Calculated properties

## amorphous HfO2 with 6.7 OH per nm², reaction O-H* + Hf(NMe2)4 → O-Hf(NMe2)3* + HNMe2 (Hf(NMe2)4 = tetrakis(dimethylamido)hafnium) at a full inhibitor layer of (dimethylamino)trimethylsilane (bound by SiMe3(NMe2) + H* → SiC3H9* + C2H7N; 2.5 per nm²), 1.19 nm² cell
ωB97M-V//r²SCAN+rVV10 results
remark: not checked against measurements; one patch of a glass that a learned potential made; the top may be a constrained point on the way into the layer
ΔE‡ relative to the separated reactants: 0.65 eV
ETS − EIS, with the adsorbed state as initial state (IS): 1.75 eV
increase in TS energy caused by the inhibitor, relative to the uninhibited surface, each at its best site: 2.78 eV

## Ru (0001), bare, reaction [C6H17N2Si]* + Hf(MeCp)2Me(OMe) → Me* + [C6H17N2Si]Hf(MeCp)2(OMe)* (Hf(MeCp)2Me(OMe) = methoxo(methyl)bis(methylcyclopentadienyl)hafnium) at a full inhibitor layer of bis(dimethylamino)dimethylsilane (bound by SiMe2(NMe2)2 → SiC6H17N2* + ½ H2; 1.9 per nm²), 1.57 nm² cell
optB88-vdW//r²SCAN+rVV10 results
remark: not checked against measurements; an unconfirmed saddle
ΔE‡ relative to the separated reactants: 0.99 eV
ETS − EIS, with the adsorbed state as initial state (IS): 2.00 eV

## amorphous SiO2 with 4.1×10¹⁴ OH/cm², reaction O-H* + Hf(MeCp)2Me(OMe) → O-Hf(MeCp)2Me* + MeOH (Hf(MeCp)2Me(OMe) = methoxo(methyl)bis(methylcyclopentadienyl)hafnium) at a full inhibitor layer of acetic acid (bound by AcOH + OH* → C2H3O2* + H2O; 3.4 per nm²), 1.45 nm² cell
optB88-vdW//r²SCAN+rVV10 results
remark: not checked against measurements; a spectator ligand has slipped on or left its metal; from a constrained structure, not a true saddle; one patch of a glass that a learned potential made; the slab has a lower form
ΔE‡ relative to the separated reactants: 0.87 eV
ETS − EIS, with the adsorbed state as initial state (IS): 2.00 eV
increase in TS energy caused by the inhibitor, relative to the uninhibited surface, each at its best site: 2.04 eV

## amorphous Al2O3 with 7.2×10¹⁴ OH/cm², reaction Mo(CO)6 → Mo(CO)5* + CO at a full inhibitor layer of 1,3-dimethylimidazol-2-ylidene (bound by IMe → IMe*; 0.9 per nm²), 1.11 nm² cell
r²SCAN+rVV10 results
remark: not checked against measurements; one patch of a glass that a learned potential made; the slab has a lower form
ΔE‡ relative to the separated reactants: 0.24 eV
ETS − EIS, with the adsorbed state as initial state (IS): 1.11 eV
reaction energy before product desorption, relative to the separated reactants: -0.39 eV
reaction energy from the separated reactants to the separated products: -0.17 eV

## NH2/NH-terminated amorphous Si3N4 (4.3 NH2/nm², 4.3 NH/nm²), reaction [C5H7O2]* + HfCp2Me2 → Me* + [C5H7O2]Hf(C5H5)2Me (HfCp2Me2 = bis(cyclopentadienyl)dimethylhafnium) at a full inhibitor layer of acetylacetone (enol) (bound by Hacac + NH2* → C5H7O2* + NH3; 3.4 per nm²), 1.16 nm² cell
r²SCAN+rVV10 results
remark: not checked against measurements; from a constrained structure, not a true saddle; its edge-sharing tetrahedra may be unusually reactive; one patch of a glass that a learned potential made; the slab has a lower form
ΔE‡ relative to the separated reactants: 4.36 eV
ETS − EIS, with the adsorbed state as initial state (IS): 5.12 eV

## W (110), bare, reaction Hf(NMe2)4 → Hf(NMe2)3* + NMe2* (Hf(NMe2)4 = tetrakis(dimethylamido)hafnium) at a full inhibitor layer of butylamine (bound by BuNH2 → C4H10N* + ½ H2; 6.1 per nm²), 1.48 nm² cell
optB88-vdW//r²SCAN+rVV10 results
remark: not checked against measurements; a surface atom is drawn up, over an unknown barrier; from a constrained structure, not a true saddle
ΔE‡ relative to the separated reactants: 8.78 eV
ETS − EIS, with the adsorbed state as initial state (IS): 9.56 eV
increase in TS energy caused by the inhibitor, relative to the uninhibited surface, each at its best site: 11.74 eV

## hydrogenated amorphous SiCN with 39 atomic percent hydrogen (simulated as Si36N22C28H54), reaction Si-N + HF → Si-F + H-N of one molecule with one Si-N bond, at one 1.77 Å bond picked as typical, with the attacked Si bonded to 1 N and 3 C, and the leaving N to 3 Si at angles of 113° and 119° to the bond
rev-vdW-DF2 on r²SCAN+rVV10 geometries results
remark: barely checked against measurements; the glass is a bond-switching model; probably about 0.2 eV too low, to judge by coupled cluster on molecules; the highest of 2 saddles
energy of the activated complex relative to the free gas and the bare glass: 0.79 eV
reaction barrier measured from the molecule's most stable state beside the bond: 1.34 eV

## Cu (111), bare, reaction Hf(NEtMe)4 → C12H31HfN4* + H* (by C-H scission; Hf(NEtMe)4 = tetrakis(ethylmethylamido)hafnium) at a full inhibitor layer of ethanol (bound by EtOH → C2H5O* + ½ H2; 4.7 per nm²), less one molecule per cell,, 1.48 nm² cell
rev-vdW-DF2//r²SCAN+rVV10 results
remark: not checked against measurements
ΔE‡ relative to the separated reactants: 0.51 eV
ETS − EIS, with the adsorbed state as initial state (IS): 1.33 eV
increase in TS energy caused by the inhibitor, relative to the uninhibited surface, each at its best site: 1.27 eV